When substitutional defect Se_Zr in an unsupported 1T-ZrSe$_{2}$ sheet one monolayer thick is calculated with r²SCAN+rVV10 (remark: such values missed their lab check), the trap level E$_{t}$ − E$_{v}$ (+2/0) is -0.58 eV, the trap depth E$_{c}$ − E$_{t}$ (+2/0) is 1.43 eV, the ε(+2/0) vs. vacuum is -6.57 eV, the trap level E$_{t}$ − E$_{v}$ (0/-2) is 1.08 eV, the trap depth E$_{c}$ − E$_{t}$ (0/-2) is -0.24 eV and the ε(0/-2) vs. vacuum is -4.90 eV.
When a surface Zn atom (bonded to 3 O, and to N of the adsorbate; 0.2 Å above the adsorbate-free surface's top heavy atom) beside the adsorbed product of the step Hf(NMe2)3* → Hf(NMe2)2* + NMe2* (earlier: Hf(NMe2)4 dissociates at its bond to NMe2) on bare (10$\bar{1}$0) facet of hexagonal wurtzite ZnO (surface coverage 0.75 nm⁻²) is calculated with r²SCAN on r²SCAN+rVV10 geometries (remark: the product may have lower forms), the net Bader charge of the zinc atom in the ground state is 1.25 e and the Bader atomic charge q(Zn) in the core-hole final state, hole charge counted is 1.78 e.
When a Cp overlayer on the (111) face of platinum (supercell area of 1.69 nm²) is calculated with optB88-vdW//rev-vdW-DF2 (remark: not checked against measurements; a forced packing, past saturation), the E$_{form}$ per adsorbate (mean, 4.7 nm⁻², reference states CH$_{4}$(g), H$_{2}$(g)) is 5.65 eV.
We ran LAK on r²SCAN geometries on an O atom (bonded to 3 Ga at 1.85 to 2.25 Å) in amorphous Ga2O3 (defect-free, quenched sample 1) (remark: such values missed their lab check; a learned potential made the glass) and found that its ¹⁷O quadrupolar coupling constant C_Q is 4.66 MHz.